Calculated properties

R-3c Ti2O3(01-12) on F-43m GaP(110) was studied in r2SCAN+rVV10, where its minimum atom–atom distance between film and substrate equals 2.15 Å and its dipole-induced potential shift at the interface equals -2.00 eV.

P63/m Ti3Se4(10-10) on P-4m2 Ga2AsP(100) [zincblende (110)] was studied in r2SCAN+rVV10, where its minimum atom–atom distance between film and substrate equals 2.42 Å and its dipole-induced potential shift at the interface equals -0.96 eV.